Calculated properties

Compound & Space group & expt. & Method & Result \\
\hline
Ta16CsC8P4Se8 & P-6m2, No. 187 & - & r2SCAN & heat of formation -0.9 eV atom⁻¹ \\
β-SiC & - & linear thermal expansion coefficient = 4.5 10⁻⁶/K (β); SiC (phase not stated): Grüneisen parameter = 0.76 (300 K) & r²SCAN, quasi-harmonic to first order & mean linear thermal expansion coefficient at 300 K from r2SCAN 2.5 ppm/K; mean linear CTE (300–1000 K, r2SCAN) 4.3 ppm/K; mode-averaged Grüneisen parameter at 300 K calculated with the r²SCAN functional 0.77; thermal pressure coefficient αK_T at 300 K calculated with r²SCAN 1.64 MPa/K \\
ZnBeGe2As4 & I-4, No. 82 & - & r2SCAN & modulus of elasticity in shear 51 GPa; modulus of elasticity 123 GPa \\
CsV3O8 & P21/m & - & r²SCAN+rVV10 & modulus of elasticity in shear 21 GPa; modulus of elasticity 53 GPa \\